Computed values

HSE06 on r²SCAN geometries run on amorphous InGaZnO4 (cooled at 3 K/ps), Zn atom (bonded to 4 O at 1.89 to 2.06 Å), defect-free, quenched sample 1 (remark: such values missed their lab check; a learned potential made the glass) finished: nuclear quadrupole coupling constant C_Q of ⁶⁷Zn = -24.8 MHz
r²SCAN-D4//ωB97X-D3(BJ) run on CH3CFCF3⁻ + F dissociation channel of electron attachment to an isolated CF3CF2CH3 molecule, parent molecule: 1,1,1,2,2-pentafluoropropane (remark: not checked against measurements) finished: thermodynamic threshold energy at 0 K = 3.83 eV
transition-state theory on rev-vdW-DF2//r²SCAN+rVV10 run on Co native oxide surface model: wurtzite CoO(0001), 5.7 OH/nm², all bridging, reaction Mo(CO)6 → Mo(CO)5* + CO, cell footprint 1.40 nm², gas pressure set to 10 Pa (remark: this method missed its lab check on sticking probabilities; this method nearly closes the oxide's gap) finished: log10 of the net turnover frequency in s⁻¹ at 150 °C, neglecting competing reactions = -6.3, log10 of the net turnover frequency in s⁻¹ at 250 °C, neglecting competing reactions = -5.3, log10 of the net turnover frequency in s⁻¹ at 350 °C, neglecting competing reactions = -4.6, log10 of the net turnover frequency in s⁻¹ at 450 °C, neglecting competing reactions = -4.0
ωB97M-V//r²SCAN+rVV10 run on amorphous Al2O3 with 7.2×10¹⁴ OH/cm², reaction SiMe3(NMe2) → SiMe3* + NMe2* (SiMe3(NMe2) = (dimethylamino)trimethylsilane), 1.11 nm² of surface per supercell (remark: not checked against measurements; one patch of a glass that a learned potential made; the slab has a lower form) finished: reaction energy before product desorption, relative to the separated reactants = -0.09 eV
r²SCAN+rVV10+SOC run on free-standing single layer of 1T-SnS2 with one adsorbed antimony atom (remark: such values missed their lab check) finished: charge-state transition level (+2/+1) referenced to the VBM = 0.29 eV, charge-state transition level (+2/+1) under the CBM = 1.67 eV, (+2/+1) transition level referenced to vacuum = -6.82 eV
hybrid DFT (HSE06) run on H interstitial in amorphous In2O3 (remark: a learned potential made the glass; not checked against measurements; leaves out levels buried in the valence band; some of its traps are shallow in r2SCAN, and may ionise in a larger cell) finished: standard deviation over sites of the filled Kohn-Sham defect level (charge -1, as a hydroxyl beside two trapped electrons) = 0.32 eV
DFT (r2SCAN) run on amorphous oxide with a metal composition of In:Ga:Zn = 5:1:3, In atom (with a share of the trapped electrons; neighbours O at 2.20, 2.21, 2.23 and 2.23 Å; nearest metal In at 2.99 Å; 1.8 Å from the defect) at an O vacancy (charge 0; the missing O was bonded to 4 In; nearest metals In at 1.8 Å, In at 2.2 Å, In at 2.3 Å, In at 2.5 Å and In at 3.7 Å) (remark: not checked against measurements; a learned potential made the glass; with the core hole its sign may differ) finished: In 1s binding energy shift without final-state effects, relative to the In average in the defect-free film = 0.31 eV, defect-induced initial-state shift in the In 1s binding energy of the same atom = 0.15 eV
PBEsol on rescaled r²SCAN geometries run on MoP (space group #187), unsupported (11-20) film with a thickness of 1.78 nm, made, 11-monolayer film, J ∥ [0001], 300 K (remark: not checked against measurements; functionals differ widely on its moments) finished: G_ball/W (ΔEF = -0.2 eV) = 11.5 G₀/nm, G_ball/W (ΔEF = -0.1 eV) = 11.1 G₀/nm, G_ball/W (ΔEF = +0.1 eV) = 13.7 G₀/nm, G_ball/W (ΔEF = +0.2 eV) = 13.7 G₀/nm
DFT (r2SCAN) run on zinc blende GaAs (space group #216), O in an interstitial position, charge state 0 finished: As Bader charge (one atom, 1.8 Å from the defect center) = 0.17 e, Ga Bader charge (one atom, 1.8 Å from the defect center) = 0.94 e, As Bader charge (one atom, 2.9 Å from the defect center) = -0.63 e, Ga Bader charge (one atom, 3.0 Å from the defect center) = 0.67 e, Ga Bader charge (one atom, 3.1 Å from the defect center) = 0.66 e, As Bader charge (mean of 2 atoms, 3.5 Å from defect centre) = -0.66 e
harmonic transition-state theory on optB88-vdW//rev-vdW-DF2 run on AlCl2* → AlCl* + Cl* on Mo(110) (remark: the same calculation in rev-vdW-DF2 missed its lab check on barriers) finished: log10 of the forward rate constant in s⁻¹ at 200 °C = 12.3, log10 of the forward rate constant in s⁻¹ at 300 °C = 12.3, log10 of the forward rate constant in s⁻¹ at 400 °C = 12.3, log10(k_rev/s⁻¹) at 300 °C, per site at unit coverages = 6.6
r²SCAN+rVV10 run on perovskite (SrTiO3)_8 containing 3 substitutional Hf at Ti positions, one special quasirandom structure, stress-free, space group P1 (remark: not checked against measurements) finished: average Sr bond length = 2.723 Å, shortest bond distance involving strontium = 2.494 Å, Sr-site ECoN = 10.1, largest strontium shift from the ideal position = 0.15 Å, average Hf bond length = 2.057 Å, shortest bond distance involving hafnium = 2.026 Å
r²SCAN-D4//ωB97X-D3(BJ) run on gas-phase electron-impact dissociative ionization HfCl3I + e⁻ → I⁺ + HfCl3 + 2e⁻ (remark: not checked against measurements; includes a large, rough spin-orbit shift) finished: thermodynamic threshold energy at 0 K = 14.09 eV
ωB97X-D3(BJ) run on gaseous AsH2Et, name: ethylarsine finished: As Hirshfeld charge = 0.09 e, Hirshfeld atomic charge of each terminal H bound to the As centre = -0.02 e, total Hirshfeld charge of the C₂H₅ ligand = -0.05 e
r²SCAN+rVV10 run on α-cristobalite SiO2(101) with a single-silanol density of 4.9 nm⁻², band of the O-H stretch of hydrogen-bonded OH bonded to Si (the higher in wavenumber of 2 such; one mode per cell) at the reacting site after the step O-H* + SiMe2(NMe2)2 → O-SiMe2(NMe2)* + HNMe2, computational cell 1.6 nm² in area (remark: such values missed their lab check in r2SCAN+rVV10; the product may have lower forms; rough for a hydrogen-bonded group) finished: Morse estimate of the anharmonic vibrational wave number = 3336 1/cm
B3LYP-D4/C-PCM run on first reaction intermediate formed when the HF2⁻ ion cleaves the Ga-As bond of Ga(OH)2(H2O)-AsH2 (a model cluster for GaAs) in aqueous solution, 3 further explicit waters, etchant at 1 mol/L, a path on which the metal first binds the new group; at this point: with the bond whole and a new group other than water on the metal finished: Ga-As bond distance (bond to the leaving group) = 2.422 Å, gallium–fluorine distance in the new bond = 1.864 Å, angle of the new bond relative to the bond to the leaving group = 113 deg
rev-vdW-DF2 with HSE06 band edges run on beta-MoSi2, B in an interstitial position, μi = μi(pure element) for every species (remark: an unsure finite-size correction; a lower state may be missing; not checked against measurements) finished: formation energy (EF = Eg/2) = 3.95 eV, favoured charge state with the Fermi energy at the middle of the band gap = 1 e
HSE06 at r²SCAN's lattice run on HfZrO4 (space group #7), complex formed by a substitutional Mg impurity at the Hf site and a substitutional C impurity at the O site, polar orthorhombic phase, Hf and Zr in alternate (001) planes, charge +2, at a 3-fold site of O, C1 symmetry, local vibrational mode: the highest of 3, mainly a stretch of O-C (remark: its lab check passed, but had no case like this) finished: harmonic frequency = 1384 1/cm
DFT (r2SCAN) run on c-Si, In–vacancy pair moving on the Si sublattice, path: the lowest for long-range travel, charge 0 (remark: this method missed its lab check) finished: diffusion barrier at -1.5% volume change under isotropic (hydrostatic) strain = 2.306 eV, diffusion barrier at +1.5% volume change under isotropic (hydrostatic) strain = 2.298 eV, minimum hopping barrier among orientations at ε_biaxial = -2% in the (001) plane = 2.271 eV, minimum hopping barrier among orientations at ε_biaxial = +2% in the (001) plane = 2.275 eV, migration energy at -1% strain under uniaxial stress along [110], most favorable orientation = 2.279 eV, migration energy at +1% strain under uniaxial stress along [110], most favorable orientation = 2.294 eV
RPBE + harmonic transition-state theory on rescaled r²SCAN geometries and vibrations run on AuAl2 (space group Fm-3m), O migration by the interstitial mechanism, under 1 bar of O2, as if the solution stayed dilute and no compound formed (remark: not checked against measurements; beyond the dilute limit, so only a formal value) finished: base-10 logarithm of the permeability in atoms per meter per second at 100 °C = 34.0, base-10 logarithm of the permeability in atoms per meter per second at 400 °C = 26.8, base-10 logarithm of the permeability in atoms per meter per second at 800 °C = 23.6
DFT (r2SCAN) run on OsAl (space group Pm-3m), N trapped at a vacancy of Al (remark: not checked against measurements; the lone vacancy reconstructs, with one Os atom moved from its own site to a site of Al) finished: log₁₀(N_vac/N_host) for a trapped N fraction of 0.5 at T = 100 °C = -11.0, log₁₀(N_vac/N_host) for a trapped N fraction of 0.5 at T = 400 °C = -6.2, log₁₀(N_vac/N_host) for a trapped N fraction of 0.5 at T = 800 °C = -4.0
rev-vdW-DF2//r²SCAN+rVV10 run on a-Si3N4 with 4.3 NH2/nm² and 4.3 NH/nm², reaction Mo(CO)6 → Mo(CO)5* + CO at a full inhibitor layer of benzotriazole (bound by benzotriazole + NH2* → C6H4N3* + NH3; 3.4 per nm²), 1.16 nm² of surface per supercell (remark: not checked against measurements; a higher saddle may lie on the way; from a constrained structure, not a true saddle; its edge-sharing tetrahedra may be unusually reactive; one patch of a glass that a learned potential made; the constraint may raise the top; the slab has a lower form) finished: apparent activation energy relative to the separated reactants = 3.00 eV, activation energy Ea referenced to the adsorbed state = 3.50 eV, transition-state energy difference between the inhibited and uninhibited surfaces (inhibited − uninhibited, each at its best site) = 2.33 eV
DFT (r2SCAN) run on wurtzite ZnO with Cd on 25% of the cation sites, (0001) film at +3% biaxial strain, one quasi-random Zn36Cd12O48 cell (remark: the same calculation in r2SCAN+rVV10 missed its lab check) finished: in-plane optical dielectric constant (perpendicular to c) = 4.98, ion-clamped dielectric constant parallel to c = 4.87
B2GP-PLYP-D3(BJ)//ωB97X-D3(BJ) run on gaseous ReO2Cl, name: chlorodioxorhenium (remark: not checked against measurements; spin-contaminated) finished: vertical ionisation energy (VIE) = 10.39 eV
harmonic transition-state theory on optB88-vdW//rev-vdW-DF2 run on reaction TaH3(Cp)* → TaH3* + (Cp)* on N-terminated ε-TaN(10-11) (remark: the same calculation in rev-vdW-DF2 missed its lab check on barriers; a much lower path may exist; DFT didn't follow the whole path) finished: log10 of the forward rate constant in s⁻¹ at 200 °C = -4.7, log10 of the forward rate constant in s⁻¹ at 300 °C = -1.6, log10 of the forward rate constant in s⁻¹ at 400 °C = 0.6, log10(k_rev/s⁻¹) at 300 °C, per site at unit coverages = 4.9